Computed values

| Formula | Space group | Case | Functional | Remark | Result |
|---|---|---|---|---|---|
| β-Si3N4(0001) slab capped with 6.0 NH2/nm² and 6.0 NH/nm² | - | etch step (*N)2(*NH)Si(OCH3) + HF(g) + H2O(g) → (*N)2(*NH)SiF + CH3OH(g) + H2O(g) (HF replacing OCH3, with H2O as the proton's relay), 1.50 nm² slab model | HSE06-D3(BJ)//r2SCAN+rVV10 with a CCSD(T) cluster correction | not checked against measurements; a proton is already shared or passed in the adsorbed state | total binding energy of the two coadsorbed reactants relative to the free molecules and surface (negative if bound) -1.15 eV |
| elemental silicon | - | Ir on a lattice site, N↑ − N↓ equivalent to 1 μB at q = 0 and 0 μB at q = -1 | HISS | - | ΔQ in the one-dimensional configuration coordinate diagram (0/-1) 2.15 amu^½ Å; largest shift in atomic position between the relaxed 0 and -1 charge states 0.11 angstrom |
| elemental ruthenium | P63/mmc, #194 | ordered alloy with P on 1 of 16 Ru sites, neutral Ru15P cell of symmetry Pm, in tension along [0001], other stresses relaxed | DFT (r2SCAN) | run without spin, though a magnetic state lies lower at the highest stress; the cell distorts with no load, and only one orientation of that was followed | d(Ru–Ru) (most elongated Ru–Ru bond, tensile strain ε = 10%) 3.094 angstrom; d(Ru–Ru) (most elongated Ru–Ru bond, tensile strain ε = 10.6%) 3.120 angstrom; d(Ru–Ru) (most elongated Ru–Ru bond, tensile strain ε = 11.2%) 3.146 angstrom; d(Ru–Ru) (most elongated Ru–Ru bond, tensile strain ε = 12.5%) 3.194 angstrom |
| amorphous gallium-zinc oxide (5:1 Ga:Zn) | - | O atom (bonded to 2 Ga and 1 Zn; 2.69 Å from the defect) at an O vacancy holding two H (charge 0; as two H on metals; the missing O was bonded to 2 Ga and 1 Zn; nearest metals Ga at 1.7 Å, Ga at 1.9 Å, Zn at 2.0 Å, Ga at 3.0 Å and Ga at 3.2 Å) | DFT (r2SCAN) | such values missed their lab check; a learned potential made the glass | ¹⁷O quadrupolar coupling constant C_Q 5.40 MHz; electric field gradient asymmetry parameter 0.28 |
| titanium monosilicide | Pnma, #62 | free-standing 1.45 nm thick (010) film, at 300 K, for charge transport in the [100] direction in a slab of 8 atomic planes | RPBE on rescaled r2SCAN geometries | not checked against measurements | ballistic conductance per unit width for a Fermi level shift of -0.2 eV 5.75 G₀/nm; ballistic conductance per unit width for a Fermi level shift of -0.1 eV 4.21 G₀/nm; ballistic conductance per unit width for a Fermi level shift of +0.1 eV 3.93 G₀/nm; ballistic conductance per unit width for a Fermi level shift of +0.2 eV 4.82 G₀/nm |
| gallium mononitride | - | substitutional Hg impurity at the Ga site, charge +1, spin 1, about Cs symmetry, nucleus: Ga with 4 N at 1.93 to 1.97 Å, 1.97 Å from the atom with the most spin | DD-PBE0 on HSE06 geometries | - | ⁶⁹Ga quadrupolar coupling constant CQ 14.6 MHz; net unpaired spin inside the atomic Voronoi polyhedron -0.002 electrons |
| decomposition of adsorbed WOF4 to adsorbed WOF3 and adsorbed F on silicon-terminated tetragonal WSi2(112) with 14.5 preadsorbed fluorine atoms per square nanometer | - | lateral cell area: 1.24 nm² | RPBE//rev-vdW-DF2 | the layer has a lower arrangement that the search missed; the surface itself rearranges; the layer rearranges into a higher form than its reference, and a lower one may exist; may include a further rebuilding of the surface | transition-state energy relative to the gas-phase reactant 2.87 eV |
| one palladium atom incorporated on the tantalum sublattice of TaSi2 at 1.2 Å below the silicon-terminated (10-12) face | - | - | rev-vdW-DF2 | this method missed its lab check on pure metals | substitutional formation energy E_form (Pd supplied by solid palladium, Ta removed to solid tantalum) 0.43 eV; E_seg (vs. equivalent site 4.2 Å deep, negative when this site is preferred) -1.39 eV |
| InP | F-43m | Si on P's site at the In core of the 30° Shockley partial, Burgers vector 1/6⟨112⟩, line along ⟨110⟩, glide plane (111), core structure: glide set, with its core atoms paired along the line, one defect per 16.7 Å of line | HSE06 on r2SCAN geometries | not checked against measurements; includes the potential of a charged line, which depends on the cell | charge transition level ε(+1/-1) at the dislocation core, relative to the bulk VBM 1.08 eV |
| a-In-Si-O (In:Si = 14:1) containing an H_i defect | - | 152-atom supercell, sample 4, EF at the CBM, referenced to ½H2 | HSE06 (relaxed in HSE06) | a learned potential made the glass; not checked against measurements; includes a lasting rearrangement of the glass | energy of formation at the most favourable site as a hydroxyl group with two neighbouring trapped electrons (charge -1) 0.43 eV |
| GaSb | F-43m | interstitial Be at the Sb core of the 30° Shockley partial, Burgers vector 1/6⟨112⟩, line along ⟨110⟩, glide plane (111), core structure: glide set, with its core atoms paired along the line, one defect per 17.3 Å of line | DFT (r2SCAN) | - | shortest interatomic distance to Be at the core in charge state 0 2.36 angstrom; net atomic charge of Be at the dislocation core from Löwdin population analysis, charge state 0 1.29 e; distance of the lowest-energy site from the dislocation core centre, charge state 0 1.5 angstrom; percentage excess in Voronoi volume, in the pristine core, at its preferred site in charge state 0 3.4 % |
| bare Co(0001) substrate | - | ordered monolayer of the thiol C11H25NS (R-SH → RS* + ½ H2, R = 11-aminoundecyl), Γ = 3.81 molecules nm⁻², 1/cell | rev-vdW-DF2 | this kind of calculation missed its lab check | monolayer thickness d between the uppermost atoms of the uncoated substrate and of the molecules, neglecting H 11.8 angstrom |
| fluorinated m-ZrO2(-111) with 18.0 F/nm² | - | reaction Zr(C2H5)* + 3 F* → Zr vacancy + ZrF3(C2H5)(g) at a top Zr atom (originally bonded to 6 F; already out on the surface, 6.4 Å from its lattice site), rebuilt surface structure, A_cell = 1.33 nm² | rev-vdW-DF2//r2SCAN+rVV10 | not checked against measurements; includes a rearrangement of the surface; the surface has many rebuilt forms, and lower ones may exist; the surface is metastable, as it has a lower form | E_des of the etch product 1.72 eV |
| aqueous Si–Sn oxidation reaction between H2O2 and the SiH2(OH)–SnH3 molecular cluster model of SiGeSn | - | extra explicit H2O: 3, etchant: 1 mol/L, reaction type: multistep oxidation | PBE0-D3(BJ)/SMD//B3LYP-D4 | this method missed its lab check; in ωB97M-V/SMD it lies below a neighboring minimum, so is no barrier from that side | free energy of activation from the separated reactants to the first transition state at 25 °C (Si–O bond formation with 2 hydrogen transfers) 62.7 kJ mol⁻¹; free energy of the second transition state (2 hydrogen transfers) with respect to the isolated reactants at 25 °C 62.1 kJ mol⁻¹ |
| amorphous gallium-zinc oxide (1:1 Ga:Zn) | - | Ga atom (bonded to 4 O; 3.79 Å from the defect) at an O vacancy holding one H (charge -1; as H on metal; the missing O was bonded to 2 Ga and 1 Zn; nearest metals Zn at 1.7 Å, Ga at 1.9 Å, Zn at 2.5 Å, Zn at 3.0 Å and Ga at 3.1 Å) | HSE06 on r2SCAN geometries | such values missed their lab check; a learned potential made the glass; metals trap two of the electrons; includes a lasting rearrangement of the glass; the sign means little, as η is near 1 | ⁷¹Ga QCC (C_Q) -19.0 MHz |
| aluminium | Fm-3m, #225 | kink in the B step (close-packed, with a triangular microfacet) on the (111) surface, from the unreconstructed (13 15 7) vicinal surface, kink spacing 9.9 Å, terrace width 8.2 Å | RPBE on rescaled PBEsol geometries | the same calculation in r2SCAN+rVV10 missed its lab check; not converged with the slab's thickness or the k-mesh | energy cost of forming a single kink 64 meV; average distance between independent, thermally generated kinks as estimated at 25 °C 2.0 nm; average distance between independent, thermally generated kinks as estimated at 200 °C 0.97 nm; average distance between independent, thermally generated kinks as estimated at 400 °C 0.71 nm |